Relaxed structures from a DFT study of Si on Al's site near the interface of amorphous Al2O3 on amorphous InGa3Zn2O8

They can include metastable forms and reference structures, such as a clean host or a free molecule. Learned potentials proposed many of the starting structures, and made any amorphous part.

A periodic cell (Al51Ga30In10O158SiZn20, charge +1), relaxed in r2SCAN:
270
Lattice="11 0 0 0 11 0 0 0 25.3497" pbc="T T T"
Ga 8.361 3.975 0.165
O 7.854 9.179 0.322
O 0.262 9.921 0.262
In 2.569 3.967 0.448
Zn 3.592 0.774 0.708
O 5.917 7.233 0.73
Ga 5.616 5.276 0.876
Ga 9.596 9.074 0.961
Zn 7.983 0.965 1.085
O 3.756 5.583 1.069
Ga 3.282 7.382 1.087
O 8.985 5.413 1.234
O 1.454 7.759 1.226
O 5.628 3.163 1.26
In 10.983 6.178 1.295
O 8.949 2.761 1.54
O 2.884 2.343 1.714
Zn 10.958 2.845 1.709
O 3.284 10.15 1.714
O 0.34 0.945 1.788
Zn 1.407 9.97 1.907
O 9.013 10.58 2.098
O 6.396 0.429 2.151
O 0.759 4.455 2.365
O 9.857 7.8 2.358
Ga 5.947 2.107 2.662
O 5.991 5.538 2.763
Zn 8.298 6.419 2.794
O 3.965 7.856 2.755
Zn 8.691 3.684 3.223
Ga 10.261 0.363 3.253
Ga 5.635 7.292 3.349
O 7.287 7.991 3.256
Ga 3.822 9.873 3.44
In 7.266 10.022 3.419
Ga 2.771 2.042 3.499
O 0.369 9.845 3.625
O 4.592 2.54 3.919
O 7.261 2.504 3.913
Zn 4.783 4.58 3.871
O 0.98 6.731 3.865
Ga 10.736 8.075 3.972
O 2.808 0.35 4.104
Ga 1.253 4.826 4.11
O 9.986 1.931 4.242
O 8.736 5.226 4.297
Zn 2.83 7.135 4.359
O 5.4 9.802 4.369
O 1.706 2.952 4.638
O 3.108 5.198 4.652
O 8.696 10.735 4.847
O 2.943 8.933 5.023
Ga 8.283 1.574 5.182
O 5.085 7.236 5.151
Zn 1.599 10.356 5.162
Ga 5.458 2.474 5.602
O 5.894 4.279 5.606
O 10.053 8.025 5.647
Zn 10.703 2.93 5.862
O 0.517 4.734 5.856
Ga 4.614 8.888 5.969
O 6.642 1.159 6.087
In 7.815 4.998 6.197
Zn 4.798 5.856 6.4
O 8.748 2.888 6.488
In 2.42 3.877 6.571
Zn 10.739 6.353 6.623
In 9.119 9.609 6.654
O 0.528 10.324 6.699
O 4.03 2.457 6.771
O 4.527 10.48 6.984
O 7.082 9.186 7.159
O 0.941 2.465 7.448
Ga 6.31 10.834 7.382
O 9.17 5.768 7.49
O 1.332 7.084 7.481
O 6.308 6.027 7.633
O 3.635 5.116 7.748
Zn 1.502 0.599 7.786
O 4.213 8.078 7.779
Ga 0.835 8.771 7.778
O 8.838 0.273 8.041
Ga 4.444 1.938 8.479
In 8.038 2.235 8.466
O 10.092 8.905 8.484
O 6.13 1.19 8.69
Zn 2.895 6.739 8.697
Ga 3.858 9.812 8.67
In 6.186 7.84 8.752
O 3.152 0.755 8.919
Ga 5.446 4.852 8.935
O 2.018 9.573 8.885
O 7.12 4.012 9.073
Ga 0.363 2.75 9.22
Zn 8.764 5.142 9.25
O 9.64 3.233 9.518
O 5.504 9.725 9.599
O 0.247 0.881 9.703
O 4.51 3.321 9.675
Ga 9.599 10.909 9.737
O 1.628 3.97 9.793
O 4.856 6.323 9.949
Ga 9.5 7.917 9.917
O 7.777 7.328 9.972
Zn 1.903 0.062 10.381
O 10.066 6.24 10.357
O 8.221 0.984 10.537
Zn 6.315 0.242 10.557
O 2.11 6.959 10.599
Ga 3.082 3.365 10.82
O 9.813 9.479 10.985
In 0.767 5.426 11.141
O 3.005 9.82 11.311
O 2.456 1.776 11.529
In 9.141 2.57 11.639
Zn 7.864 6.301 11.725
Ga 4.454 6.368 11.751
Ga 2.21 8.306 11.887
O 5.325 1.031 12.038
O 0.007 3.52 11.956
O 3.523 4.692 12.04
O 8.242 4.452 12.134
O 6.099 6.884 12.404
Zn 3.684 0.181 12.513
O 10.304 1.096 12.822
Ga 1.083 1.578 12.803
Ga 9.869 9.103 12.828
O 3.508 7.473 12.957
O 8.523 7.829 12.951
O 0.655 8.336 12.996
O 0.627 5.645 13.264
Ga 6.187 1.872 13.386
O 1.974 0.083 13.493
Ga 6.76 8.237 13.514
O 8.034 2.112 13.609
O 5.995 3.685 13.645
Al 0.068 4.05 13.668
Zn 4.112 4.132 13.758
Al 7.841 4.081 13.817
O 6.59 10.032 13.755
O 1.302 2.862 14.077
Al 0.723 7.052 14.263
O 9.734 10.027 14.41
Ga 9.464 0.946 14.572
O 9.569 4.017 14.587
O 7.524 5.598 14.774
Al 3.76 7.487 14.783
O 4.228 5.699 15.009
O 5.538 1.361 15.098
O 5.781 7.613 15.065
O 3.365 9.286 15.068
Al 2.009 10.473 15.12
O 2.115 6.778 15.258
O 10.36 7.283 15.32
Al 6.508 10.848 15.287
O 3.321 3.42 15.501
Al 5.905 5.781 15.598
Al 8.799 6.491 15.717
Al 1.486 2.497 15.848
O 8.104 0.356 15.901
O 10.576 1.889 15.891
Al 2.582 5.118 15.883
Al 9.973 8.999 15.909
O 2.329 0.937 16.043
O 0.694 9.667 16.044
O 0.887 4.268 16.141
O 8.296 8.222 16.062
Al 4.829 2.688 16.156
Al 9.907 3.572 16.388
O 5.871 4.115 16.461
O 5.765 9.818 16.487
Al 6.613 8.221 16.693
Al 4.098 9.367 16.687
O 8.185 2.859 16.931
O 9.062 5.18 16.916
O 4.137 7.666 17.028
O 6.757 6.38 17.139
Al 7.404 4.404 17.326
Al 8.091 1.203 17.462
O 2.725 5.31 17.627
O 4.399 1.926 17.651
O 2.98 10.177 17.669
O 1.64 2.515 17.816
Al 1.2 9.619 17.773
Al 2.773 1.006 17.923
Al 2.947 6.989 18.131
O 10.276 9.11 18.145
O 10.392 3.447 18.23
Al 1.26 4.338 18.228
O 1.481 7.95 18.209
O 6.649 0.617 18.313
O 6.934 8.556 18.418
O 9.449 0.794 18.528
O 1.002 0.192 18.616
Al 0.025 1.796 18.588
O 0.203 5.73 18.586
Al 7.341 6.844 18.871
O 7.597 4.773 19.049
Al 9.562 5.043 18.978
Al 10.841 7.432 18.954
O 9.075 6.857 19.103
Al 5.23 1.552 19.195
Al 6.517 10.091 19.323
Al 9.55 10.22 19.388
O 3.528 0.905 19.68
O 3.491 6.854 19.797
O 4.96 9.341 19.84
O 1.948 4.254 20.036
O 5.987 6.427 19.974
O 6.028 2.932 20.082
O 0.581 1.878 20.297
O 8.031 9.963 20.271
Al 6.222 4.695 20.421
Al 1.116 0.135 20.5
O 5.853 0.496 20.626
Al 4.927 7.751 20.612
O 2.253 9.726 20.622
O 9.876 4.683 20.707
O 0.297 7.496 20.674
Al 3.923 10.486 20.743
Al 2.994 5.485 20.788
O 10.547 10.332 20.804
Al 1.422 3.047 21.244
O 4.455 4.649 21.357
Al 6.623 1.894 21.459
Al 0.148 5.818 21.539
Al 1.837 8.139 21.543
O 6.582 8.091 21.783
O 7.266 5.037 21.9
O 1.913 6.267 21.94
O 3.748 8.196 21.942
Al 7.724 9.461 21.936
O 8.287 2.358 21.993
O 2.819 2.446 22.235
Al 8.897 4.283 22.168
O 1.169 0.369 22.301
O 0.586 4.029 22.419
Al 10.756 10.19 22.611
O 4.075 10.892 22.561
Al 4.231 3.457 22.666
O 9.847 6.088 22.735
Al 6.659 6.495 22.728
O 5.703 2.497 22.835
O 9.238 9.064 22.751
O 7.192 10.968 22.89
Al 2.631 0.841 23.078
O 0.919 8.805 23.063
Al 8.484 1.288 23.434
O 5.131 6.422 23.483
Al 9.417 7.508 23.58
Al 4.275 7.899 23.567
Al 5.519 10.832 23.656
O 10.033 0.485 23.849
O 9.347 3.861 23.919
O 7.679 7.214 24.036
Al 0.112 3.981 24.079
O 5.611 9.076 24.222
O 4.082 3.547 24.416
O 2.151 0.595 24.724
O 2.981 8.103 24.716
O 7.59 1.931 24.812
Al 5.779 2.699 24.792
Al 1.125 8.429 24.825
O 5.125 0.955 24.915
O 6.686 4.481 24.901
O 0.985 5.175 25.038
O 10.364 7.693 25.038
O 0.498 2.601 25.106
Si 6.762 8.164 25.085
Al 0.428 0.779 25.205

A periodic cell (Al51Ga30In10O158SiZn20, charge +1), relaxed in r2SCAN:
270
Lattice="11 0 0 0 11 0 0 0 25.3497" pbc="T T T"
Ga 8.36 3.868 0.17
O 0.239 9.877 0.248
O 7.838 9.15 0.269
In 2.543 3.923 0.434
Zn 3.575 0.692 0.686
O 5.948 7.173 0.738
Ga 9.572 9.032 0.922
Ga 5.587 5.246 0.952
Zn 7.978 0.933 1.077
O 3.731 5.534 1.081
Ga 3.244 7.339 1.067
O 5.761 3.212 1.194
O 8.931 5.332 1.242
O 1.412 7.712 1.2
In 10.932 6.138 1.256
O 8.965 2.695 1.552
O 2.96 2.309 1.694
Zn 10.97 2.8 1.724
O 3.249 10.097 1.709
O 0.338 0.904 1.782
Zn 1.373 9.888 1.89
O 6.382 0.457 2.146
O 8.993 10.541 2.076
O 0.741 4.432 2.348
O 9.828 7.756 2.33
Ga 5.96 2.147 2.647
O 3.93 7.809 2.743
O 5.971 5.526 2.807
Zn 8.264 6.398 2.793
Ga 10.241 0.327 3.244
Zn 8.724 3.675 3.221
O 7.266 7.985 3.241
Ga 5.609 7.303 3.363
Ga 3.789 9.846 3.435
In 7.243 10.02 3.408
Ga 2.78 2.024 3.481
O 0.347 9.805 3.612
O 7.269 2.524 3.901
O 4.601 2.551 3.895
Zn 4.761 4.596 3.937
O 0.954 6.706 3.859
Ga 10.697 8.039 3.955
O 2.803 0.337 4.1
Ga 1.232 4.805 4.099
O 9.986 1.911 4.231
O 8.735 5.221 4.295
O 5.379 9.757 4.338
Zn 2.794 7.122 4.365
O 1.707 2.94 4.606
O 3.077 5.194 4.674
O 8.693 10.723 4.821
O 2.924 8.921 5.018
Zn 1.574 10.346 5.146
Ga 8.273 1.564 5.167
O 5.065 7.221 5.161
Ga 5.45 2.459 5.597
O 5.887 4.265 5.633
O 10.019 8.002 5.632
O 0.498 4.708 5.846
Zn 10.692 2.904 5.868
O 6.624 1.124 6.039
Ga 4.595 8.876 5.972
In 7.812 4.984 6.199
Zn 4.791 5.862 6.436
O 8.735 2.866 6.482
In 2.408 3.874 6.565
Zn 10.732 6.34 6.615
In 9.116 9.602 6.649
O 0.501 10.31 6.68
O 4.016 2.449 6.756
O 4.52 10.472 6.969
O 7.076 9.181 7.145
O 0.939 2.452 7.445
Ga 6.303 10.827 7.377
O 9.174 5.74 7.488
O 1.33 7.077 7.46
O 6.309 6.024 7.646
Zn 1.481 0.575 7.793
O 3.617 5.109 7.756
O 4.203 8.074 7.786
Ga 0.824 8.759 7.769
O 8.833 0.264 8.042
Ga 4.437 1.946 8.47
In 8.046 2.233 8.477
O 10.085 8.888 8.477
O 6.129 1.204 8.662
Zn 2.881 6.729 8.705
Ga 3.85 9.819 8.666
In 6.184 7.844 8.758
O 3.156 0.756 8.914
O 2.004 9.595 8.854
Ga 5.459 4.852 8.96
O 7.128 4.011 9.088
Ga 0.368 2.75 9.221
Zn 8.769 5.144 9.26
O 9.647 3.234 9.52
O 5.511 9.745 9.574
O 0.247 0.878 9.695
O 4.509 3.321 9.675
Ga 9.595 10.914 9.743
O 1.626 3.972 9.797
Ga 9.498 7.924 9.929
O 4.859 6.325 9.96
O 7.775 7.334 9.975
Zn 1.909 0.076 10.385
O 10.065 6.245 10.359
Zn 6.311 0.258 10.548
O 8.218 0.997 10.531
O 2.096 6.967 10.594
Ga 3.082 3.37 10.826
O 9.812 9.488 10.989
In 0.761 5.429 11.153
O 3.011 9.816 11.289
O 2.451 1.778 11.524
In 9.143 2.577 11.652
Zn 7.866 6.311 11.736
Ga 4.462 6.376 11.767
Ga 2.21 8.309 11.889
O 5.328 1.035 12.034
O 0 3.533 11.969
O 3.528 4.699 12.041
O 8.239 4.461 12.139
O 6.105 6.896 12.414
Zn 3.695 0.169 12.511
O 10.307 1.087 12.824
Ga 1.087 1.569 12.812
Ga 9.873 9.118 12.844
O 3.512 7.486 12.961
O 8.527 7.841 12.954
O 0.654 8.343 12.995
O 0.631 5.654 13.272
Ga 6.189 1.873 13.39
O 1.988 0.074 13.487
Ga 6.768 8.244 13.534
O 8.037 2.117 13.608
O 5.997 3.686 13.644
Al 0.076 4.06 13.688
Zn 4.117 4.144 13.764
Al 7.837 4.092 13.823
O 6.589 10.041 13.759
O 1.31 2.861 14.069
Al 0.725 7.065 14.27
O 9.735 10.029 14.435
Ga 9.463 0.946 14.584
O 9.564 4.028 14.592
O 7.524 5.607 14.785
Al 3.769 7.505 14.802
O 4.233 5.712 15.008
O 5.533 1.366 15.098
O 5.794 7.622 15.08
O 3.398 9.307 15.074
Al 2.035 10.481 15.125
O 2.12 6.798 15.257
O 10.365 7.286 15.333
Al 6.504 10.851 15.295
O 3.324 3.435 15.499
Al 5.905 5.794 15.616
Al 8.804 6.496 15.726
Al 1.492 2.515 15.842
O 8.094 0.376 15.905
O 10.575 1.902 15.888
Al 2.585 5.138 15.883
Al 9.986 9.001 15.947
O 2.334 0.959 16.031
O 0.72 9.661 16.031
O 0.892 4.285 16.115
O 8.3 8.221 16.075
Al 4.829 2.7 16.156
Al 9.891 3.574 16.391
O 5.868 4.126 16.466
O 5.782 9.821 16.505
Al 6.627 8.223 16.722
Al 4.115 9.375 16.71
O 8.171 2.874 16.945
O 9.056 5.186 16.93
O 4.131 7.668 17.014
O 6.748 6.38 17.169
Al 7.388 4.42 17.353
Al 8.067 1.216 17.471
O 2.727 5.323 17.627
O 2.976 10.203 17.648
O 4.399 1.945 17.652
O 1.64 2.528 17.806
Al 1.219 9.626 17.761
Al 2.775 1.026 17.916
O 10.274 9.114 18.094
O 10.398 3.458 18.218
Al 1.272 4.348 18.231
Al 2.972 6.997 18.158
O 1.499 7.965 18.23
O 6.633 0.63 18.331
O 6.945 8.556 18.447
O 9.454 0.809 18.495
O 0.992 0.194 18.603
Al 0.023 1.802 18.564
O 0.215 5.739 18.577
Al 9.566 5.057 18.95
Al 7.346 6.85 18.916
Al 10.851 7.439 18.944
O 7.596 4.787 19.078
O 9.089 6.869 19.093
Al 5.226 1.568 19.201
Al 9.549 10.235 19.346
Al 6.482 10.081 19.352
O 3.507 0.937 19.676
O 4.855 9.357 19.702
O 3.548 6.834 19.802
O 1.963 4.249 20.037
O 6.035 2.937 20.114
O 6.059 6.465 20.089
O 8.045 10.053 20.237
O 0.563 1.874 20.28
Al 1.093 0.131 20.488
Al 6.235 4.72 20.494
O 5.817 0.486 20.637
O 2.235 9.739 20.624
O 9.882 4.683 20.675
O 0.29 7.499 20.668
Al 5 7.833 20.674
Al 3.91 10.493 20.7
Al 3.014 5.491 20.793
O 10.539 10.305 20.776
Al 1.409 3.039 21.223
O 4.452 4.624 21.392
Al 6.632 1.867 21.465
Al 0.135 5.825 21.518
Al 1.835 8.133 21.534
O 6.325 8.541 21.721
O 1.889 6.238 21.929
O 3.691 8.163 21.944
Al 7.684 9.552 21.896
O 8.316 2.328 21.981
O 7.265 4.879 22.018
Al 8.956 4.21 22.135
O 2.782 2.414 22.238
O 1.111 0.363 22.3
O 0.532 3.978 22.403
O 4.044 10.873 22.542
Al 10.72 10.16 22.586
Al 4.196 3.399 22.651
O 9.843 6.048 22.732
O 9.182 9.06 22.726
O 5.699 2.482 22.845
O 7.189 0.042 22.911
O 0.89 8.791 23.045
Al 2.591 0.794 23.058
Al 8.482 1.301 23.446
Al 6.621 5.735 23.424
O 5.047 6.336 23.549
Al 9.338 7.48 23.519
Al 4.276 7.858 23.538
Al 5.5 10.752 23.605
O 10.007 0.473 23.878
O 9.345 3.816 23.927
O 7.611 7.143 24.007
Al 0.11 3.948 24.072
O 5.562 9.035 24.266
O 4.083 3.484 24.418
O 2.136 0.553 24.713
O 2.96 8.054 24.698
O 7.574 1.991 24.825
Al 5.724 2.584 24.758
O 6.71 4.595 24.822
Al 1.095 8.382 24.789
O 5.13 0.869 24.902
O 0.977 5.15 25.021
O 10.309 7.655 24.991
O 0.517 2.577 25.112
Si 6.736 8.13 25.061
Al 0.415 0.74 25.199

A periodic cell (Al51Ga30In10O158SiZn20, charge +1), relaxed in r2SCAN:
270
Lattice="11 0 0 0 11 0 0 0 25.3497" pbc="T T T"
Si 6.963 7.858 0.029
Ga 8.411 3.958 0.156
O 0.327 9.979 0.267
In 2.688 4.065 0.424
O 7.913 9.091 0.387
Zn 3.738 0.709 0.585
O 3.962 5.754 0.797
Ga 3.61 7.655 0.82
Ga 9.688 9.115 0.931
Zn 8.016 1.008 1.03
Ga 5.713 5.207 1.096
O 1.672 7.831 1.122
O 5.902 3.281 1.204
O 9.252 5.299 1.153
O 6.903 6.704 1.157
In 0.19 6.259 1.271
O 3.17 2.39 1.62
O 9.006 2.735 1.568
O 3.39 10.11 1.619
Zn 10.983 2.961 1.696
O 0.452 1.058 1.818
Zn 1.511 9.853 1.886
O 6.431 0.496 2.095
O 9.072 10.635 2.054
O 1.007 4.482 2.269
O 9.931 7.81 2.305
Zn 8.38 6.453 2.629
O 4.185 7.871 2.648
Ga 5.995 2.166 2.662
O 5.852 5.436 2.982
Ga 10.34 0.413 3.203
Zn 8.741 3.663 3.246
Ga 2.805 2.038 3.373
Ga 3.925 9.88 3.361
In 7.306 10.036 3.356
Ga 5.764 7.239 3.456
O 7.404 7.996 3.463
O 0.403 9.85 3.567
O 1 6.743 3.729
O 4.632 2.503 3.913
O 7.296 2.509 3.927
Ga 10.752 8.088 3.95
O 2.826 0.337 3.961
Zn 4.689 4.523 4.09
Ga 1.3 4.837 4.075
Zn 2.882 7.172 4.123
O 8.703 5.262 4.215
O 10.01 1.929 4.261
O 5.454 9.873 4.359
O 1.797 2.979 4.549
O 3.069 5.294 4.733
O 8.702 10.722 4.837
O 2.999 8.931 4.902
Zn 1.663 10.358 5.093
Ga 8.288 1.544 5.191
O 5.119 7.254 5.198
Ga 5.433 2.4 5.637
O 10.118 8.032 5.637
O 5.853 4.208 5.735
O 0.496 4.723 5.784
Zn 10.658 2.951 5.88
Ga 4.631 8.912 5.931
O 6.65 1.125 6.109
In 7.78 4.996 6.129
O 8.725 2.885 6.482
Zn 4.744 5.934 6.479
In 2.404 3.879 6.554
Zn 10.734 6.331 6.617
In 9.068 9.566 6.617
O 0.626 10.326 6.656
O 3.967 2.397 6.764
O 4.517 10.468 6.977
O 7.053 9.153 7.164
O 0.92 2.489 7.429
O 9.142 5.741 7.433
Ga 6.306 10.809 7.421
O 1.307 7.064 7.486
Zn 1.514 0.63 7.739
O 6.298 6.005 7.657
Ga 0.841 8.772 7.739
O 3.6 5.092 7.772
O 4.196 8.052 7.762
O 8.791 0.254 8.012
O 10.083 8.906 8.429
Ga 4.403 1.919 8.483
In 8.011 2.232 8.461
O 6.098 1.19 8.699
Zn 2.855 6.725 8.718
Ga 3.832 9.777 8.652
In 6.162 7.818 8.765
O 3.116 0.72 8.908
O 2.012 9.49 8.923
Ga 5.434 4.825 8.952
O 7.106 3.995 9.129
Ga 0.348 2.734 9.218
Zn 8.739 5.14 9.211
O 9.626 3.22 9.506
O 5.488 9.726 9.578
O 0.232 0.858 9.658
O 4.479 3.294 9.683
Ga 9.577 10.901 9.699
O 1.616 3.936 9.81
Ga 9.504 7.901 9.865
O 4.841 6.3 9.958
O 7.781 7.309 9.954
O 10.081 6.224 10.285
Zn 1.869 0.016 10.364
O 8.206 0.969 10.523
Zn 6.281 0.247 10.57
O 2.111 6.913 10.627
Ga 3.062 3.33 10.849
O 9.821 9.461 10.935
In 0.737 5.396 11.147
O 2.97 9.807 11.342
O 2.429 1.734 11.544
In 9.12 2.561 11.635
Zn 7.838 6.292 11.716
Ga 4.427 6.338 11.759
Ga 2.19 8.28 11.896
O 10.988 3.499 11.962
O 5.293 1.021 12.062
O 8.247 4.454 12.149
O 3.521 4.654 12.066
O 6.076 6.877 12.397
Zn 3.647 0.163 12.543
O 10.283 1.095 12.826
Ga 1.069 1.536 12.835
Ga 9.853 9.081 12.772
O 8.491 7.834 12.918
O 3.492 7.452 12.966
O 0.625 8.296 12.991
O 0.603 5.606 13.27
Ga 6.161 1.866 13.41
O 1.943 0.048 13.548
Ga 6.733 8.23 13.512
O 8.011 2.088 13.613
O 5.995 3.682 13.649
Al 0.051 4.01 13.681
Zn 4.114 4.111 13.793
Al 7.829 4.078 13.826
O 6.561 10.027 13.758
O 1.287 2.828 14.103
Al 0.699 7.011 14.265
O 9.719 10.023 14.344
Ga 9.431 0.94 14.575
O 9.551 3.961 14.604
O 7.514 5.593 14.789
Al 3.739 7.467 14.783
O 4.223 5.686 15.034
O 5.528 1.368 15.134
O 5.765 7.61 15.07
O 3.308 9.242 15.109
Al 1.966 10.445 15.186
O 2.096 6.749 15.258
O 10.319 7.251 15.302
Al 6.479 10.84 15.294
O 3.322 3.397 15.534
Al 5.901 5.785 15.632
Al 8.755 6.483 15.775
Al 9.942 8.986 15.792
O 8.087 0.315 15.918
O 10.557 1.846 15.925
Al 1.5 2.474 15.883
Al 2.581 5.103 15.903
O 2.334 0.91 16.088
O 8.289 8.243 16.065
O 0.617 9.656 16.114
Al 4.815 2.671 16.233
O 0.895 4.243 16.163
Al 9.872 3.514 16.402
O 5.86 4.117 16.499
O 5.716 9.818 16.477
Al 6.594 8.25 16.707
Al 4.062 9.338 16.717
O 9.032 5.124 16.922
O 8.148 2.787 16.987
O 6.776 6.412 17.148
O 4.169 7.646 17.086
Al 7.388 4.34 17.373
Al 8.048 1.118 17.514
O 2.744 5.29 17.645
O 4.406 1.917 17.743
O 2.939 10.135 17.704
O 1.639 2.501 17.847
Al 1.149 9.594 17.873
Al 2.779 0.966 17.995
O 10.365 3.423 18.23
Al 1.259 4.321 18.211
Al 2.981 6.957 18.182
O 1.514 7.911 18.243
O 6.623 0.52 18.393
O 6.964 8.61 18.416
O 10.335 9.106 18.37
O 0.214 5.725 18.534
O 0.985 0.219 18.641
O 9.383 0.717 18.613
Al 10.975 1.766 18.583
Al 9.571 5.064 18.919
Al 7.355 6.903 18.876
O 9.088 6.861 19.023
Al 10.857 7.418 18.972
O 7.602 4.785 19.068
Al 5.252 1.48 19.304
Al 6.498 10.026 19.481
Al 9.435 10.133 19.529
O 3.608 0.727 19.725
O 3.551 6.751 19.848
O 1.929 4.245 20.039
O 6.106 2.931 20.094
O 6.135 6.521 20.107
O 5.031 9.208 20.062
O 0.496 1.894 20.305
Al 6.302 4.723 20.448
Al 0.972 0.147 20.526
O 2.016 9.685 20.534
O 7.952 9.735 20.488
O 9.928 4.803 20.65
O 6.033 0.51 20.745
O 0.242 7.483 20.71
Al 2.983 5.421 20.828
Al 4.852 7.565 20.843
Al 3.724 10.204 20.818
O 10.393 10.426 20.936
Al 1.342 3.065 21.223
Al 6.915 1.923 21.407
O 4.481 4.601 21.376
Al 0.164 5.851 21.544
Al 1.742 8.168 21.587
O 8.514 2.6 21.867
O 1.923 6.285 21.944
O 3.592 8.474 21.907
O 7.306 4.94 21.968
Al 9.026 4.362 22.11
O 2.73 2.502 22.228
O 1.098 0.402 22.314
Al 7.662 9.84 22.262
O 0.524 4.059 22.397
O 3.938 0.052 22.45
Al 4.24 3.331 22.576
O 5.332 6.907 22.632
O 5.726 2.346 22.734
Al 10.679 10.279 22.717
O 7.523 0.538 22.795
O 9.863 6.062 22.792
O 6.015 9.546 22.941
O 0.81 8.85 23.041
O 9.149 9.172 22.958
Al 5.588 0.339 23.124
Al 2.544 0.901 23.058
Al 6.602 5.873 23.275
Al 8.755 1.756 23.462
Al 4.575 8.365 23.452
Al 9.417 7.53 23.596
O 9.425 3.722 23.903
O 10.105 0.668 23.974
O 7.671 7.137 24.026
Al 0.194 4.049 24.095
O 4.178 3.537 24.328
O 3.045 8.337 24.487
O 2.194 0.653 24.726
Al 5.812 2.708 24.741
O 6.643 4.674 24.666
O 5.248 0.963 24.776
O 7.636 2.194 24.828
Al 1.225 8.503 24.756
O 1.122 5.262 24.962
O 10.437 7.72 25.027
O 0.63 2.703 25.14
O 5.393 8.154 25.114
Al 0.51 0.865 25.279
